DFT results

formula  space group  theory  calculated direct band gap [eV]  calculated E_g^SOC [eV]  calculated minimum vertical band gap in the presence of SOC [eV]
Nb3O24P6Sb  R3, rhombohedral  DFT-HSE06  2.78  2.76  2.76